{"compound": "monoclinic zirconium dioxide", "system": "Os_Zr defect, charge 0, spin 1, about C1 symmetry, nucleus: Zr with 7 O at 2.05 to 2.26 Å, 3.19 Å from the atom with the most spin", "method": "DD-PBE0 on HSE06 geometries", "remark": "not checked against measurements", "quadrupole coupling eQVzz/h of ⁹¹Zr [MHz]": -21.8}
{"compound": "ordered Hf0.5Zr0.5O2", "space_group": "Pc, no. 7", "system": "Cr_Hf defect, polar orthorhombic phase, Hf and Zr in alternate (001) planes, charge -2, spin 2, about C1 symmetry, nucleus: Zr with 7 O at 2.05 to 2.24 Å, 3.39 Å from the atom with the most spin", "method": "DD-PBE0 on HSE06 geometries", "remark": "not checked against measurements", "quadrupole coupling eQVzz/h of ⁹¹Zr [MHz]": -20.6}
{"compound": "zircon-type ZrSiO4", "system": "N_O–Al_Si center, charge +3, spin 1/2, about C1 symmetry, nucleus: Zr with 8 O at 2.08 to 2.65 Å, 3.44 Å from the atom with the most spin", "method": "DD-PBE0 on HSE06 geometries", "quadrupole coupling eQVzz/h of ⁹¹Zr [MHz]": -42.8, "net spin on the atom (in its Voronoi cell) [electrons]": 0.012}